Q: What does r²SCAN give for an O atom (bonded to 2 In, 1 Ga and 1 Zn; 3.95 Å from the defect) at interstitial H (charge -1; as a hydroxyl; nearest metals Ga at 2.6 Å, Zn at 2.6 Å, Zn at 2.8 Å, In at 2.9 Å and In at 3.1 Å) in non-crystalline InGaZnO$_4$ (remark: such values missed their lab check; a learned potential made the glass; metals trap two of the electrons, and in HSE06 such forms are almost never as stable as charge +1)?
A: The ¹⁷O quadrupolar coupling constant C_Q is 4.30 MHz and the quadrupolar asymmetry is 0.65.